| Compound | Case | Method | Remark | Result |
|---|---|---|---|---|
| aqueous scission of the silicon–oxygen bond in Si(OSiH3)(OH)2-OH (a molecular model for SiO2) by HF in the presence of H3O⁺ | 1 M pre-complexed etchant, +3 explicit H2O, associative route | ωB97M-V/C-PCM//B3LYP-D4 | this method missed its lab check | relative Gibbs energy of the pre-reactive complex (25 °C, separated reactants as zero) 27.0 kJ mol⁻¹; G_rel of the 1st TS (Si–F formation with 3-fold H transfer, 25 °C, separated reactants as reference) 72.3 kJ mol⁻¹; ΔG(INT) vs. separated reactants (adduct, 25 °C) 17.8 kJ mol⁻¹; relative free energy of TS2 at 25 °C (Si-O cleavage, separated reactants taken as zero) 22.7 kJ mol⁻¹; Gibbs free energy of the product complex relative to the separated reactants at 25 °C -10.9 kJ mol⁻¹ |
| the aqueous cleavage of the Si-H bond of SiH2(GeH3)-H (a cluster model of SiGe) by HF2⁻ | 3 further explicit waters, etchant at 1 mol/L, associative path | ωB97M-V/C-PCM//B3LYP-D4 | this method missed its lab check | relative Gibbs energy of the pre-reactive complex (25 °C, separated reactants as zero) 39.8 kJ mol⁻¹; free energy of the Si–F bond-forming transition state TS1 relative to the isolated reactants at 25 °C 56.8 kJ mol⁻¹; ΔG(INT) vs. separated reactants (adduct, 25 °C) 48.8 kJ mol⁻¹; Gibbs free energy ΔG at 25 °C of the second transition state, in which the Si–H bond breaks and hydrogen is transferred, referenced to infinitely separated reactants 76.4 kJ mol⁻¹; Gibbs free energy of the product complex relative to the separated reactants at 25 °C -50.0 kJ mol⁻¹ |
| Ge–H bond cleavage in Ge(OH)3-H by F⁻ in aqueous solution | microsolvated by 3 extra waters, 1 mol/L etchant, associative route | LC-ωPBE-D3(BJ)/SMD//B3LYP-D4 | this method missed its lab check | relative Gibbs energy of the pre-reactive complex (25 °C, separated reactants as zero) 25.1 kJ mol⁻¹; free energy of the Ge–F bond-forming transition state TS1 relative to the isolated reactants at 25 °C 40.0 kJ mol⁻¹; ΔG(INT1, adduct) at 25 °C relative to separated reactants 37.5 kJ mol⁻¹; relative free energy of TS2 at 25 °C (Ge-H cleavage, separated reactants taken as zero) 156.6 kJ mol⁻¹; relative Gibbs energy ΔG of INT2 (bond cleaved, incoming group bound to the central atom, 25 °C, separated reactants as zero) 143.9 kJ mol⁻¹; ΔG(TS3, 2 H transfers) vs. separated reactants at 25 °C 156.0 kJ mol⁻¹ |
| the aqueous cleavage of the Si-Si bond of SiH(SiH3)(OH)-SiH3 (a cluster model of silicon) by HF2⁻ | 3 further explicit waters, etchant at 1 mol/L, associative path | DLPNO-CCSD(T)/CBS//B3LYP-D4 plus ωB97M-V/SMD solvation | this method missed its lab check | relative Gibbs energy of the pre-reactive complex (25 °C, separated reactants as zero) 20.6 kJ mol⁻¹; G_rel of the 1st TS (Si–F formation with 2-fold H transfer, 25 °C, separated reactants as reference) 66.7 kJ mol⁻¹; ΔG(INT1, adduct) at 25 °C relative to separated reactants 42.7 kJ mol⁻¹; relative Gibbs energy of TS2 (Si-Si cleavage, 25 °C, separated reactants = 0) 73.5 kJ mol⁻¹; relative Gibbs energy ΔG of INT2 (bond cleaved, incoming group bound to the central atom, 25 °C, separated reactants as zero) 68.5 kJ mol⁻¹; ΔG(TS3, 2 H transfers) vs. separated reactants at 25 °C 74.2 kJ mol⁻¹ |
| aqueous cleavage of the B-O bond of [B(OH)F2-OSiH3]⁻ (a cluster model of borosilicate glass) by HF with H3O⁺ | 3 further explicit waters, etchant at 1 mol/L, its parts already together, dissociative path | DLPNO-CCSD(T)/CBS//B3LYP-D4 plus ωB97M-V/SMD solvation | this method missed its lab check | relative Gibbs energy of the pre-reactive complex (25 °C, separated reactants as zero) -4.5 kJ mol⁻¹; Gibbs energy of the first transition state relative to the separated reactants (B-O breaks and 2 H transfers, 25 °C) 34.0 kJ/mol; G_rel of the intermediate (bond cleaved without replacement, T = 25 °C, isolated reactants as zero) 29.7 kJ mol⁻¹; Gibbs free energy of the product complex relative to the separated reactants at 25 °C -22.3 kJ mol⁻¹ |
| Si–Si oxidation by ClO⁻(aq) in silicon modeled as the SiH2(SiH3)-SiH3 cluster | 3 additional explicit water molecules, 1 M etchant, stepwise oxidation | DLPNO-CCSD(T)/CBS//B3LYP-D4 plus ωB97M-V/SMD solvation | this method missed its lab check | relative Gibbs energy of the pre-reactive complex (25 °C, separated reactants as zero) 44.6 kJ mol⁻¹; free energy of the Si–O bond-forming transition state TS1 relative to the isolated reactants at 25 °C 58.8 kJ mol⁻¹; ΔG(INT) vs. separated reactants (adduct, 25 °C) 51.1 kJ mol⁻¹; Gibbs energy of the second transition state relative to the separated reactants (Si-O forms, Si-Si breaks and O-Cl breaks, 25 °C) 63.4 kJ/mol; Gibbs free energy of the product complex relative to the separated reactants at 25 °C -442.0 kJ mol⁻¹ |
| the aqueous cleavage of the Si-N bond of Si(OH)3-NH2 (a cluster model of silicon nitride) by acid hydrolysis with H3O⁺ | 1 further explicit water, etchant at 1 mol/L, associative path | DLPNO-CCSD(T)/CBS//B3LYP-D4 plus ωB97M-V/SMD solvation | this method missed its lab check; with so few waters the separated reactants lie too high, so the etchant seems too reactive | relative Gibbs energy of the pre-reactive complex (25 °C, separated reactants as zero) -32.0 kJ mol⁻¹; free energy of the Si–O bond-forming transition state TS1 relative to the isolated reactants at 25 °C -24.8 kJ mol⁻¹; ΔG(INT) vs. separated reactants (adduct, 25 °C) -33.1 kJ mol⁻¹; relative Gibbs energy of TS2 (Si-N cleavage and H transfer, 25 °C, separated reactants = 0) 6.5 kJ mol⁻¹; Gibbs free energy of the product complex relative to the separated reactants at 25 °C -95.8 kJ mol⁻¹ |
| aqueous cleavage of the Ga-O bond of Ga(OH)2(H2O)-OSn(OH)3 (a cluster model of an oxide of In, Ga, Zn or Sn, such as IGZO or ITO) by F⁻ | microsolvated by 3 extra waters, 1 mol/L etchant, metal binds the entering ligand first | ωB97M-V/SMD//B3LYP-D4 | this method missed its lab check; includes the metal's uptake of water; the metal may hold too few waters; forms with a further bridge, which can be much lower, were left out | relative Gibbs energy of the pre-reactive complex (25 °C, separated reactants as zero) -64.2 kJ mol⁻¹; ΔG at 25 °C from the separated reactants to the first transition state (Ga–F bond formation with hydrogen transfer) -48.7 kJ mol⁻¹; free energy at 25 °C of the intermediate with the bond unbroken and a new non-aqua ligand on the metal centre, relative to the isolated reactants -81.8 kJ mol⁻¹; relative free energy of TS2 at 25 °C (Ga-O cleavage, separated reactants taken as zero) -59.2 kJ mol⁻¹; Gibbs free energy of the product complex relative to the separated reactants at 25 °C -63.2 kJ mol⁻¹ |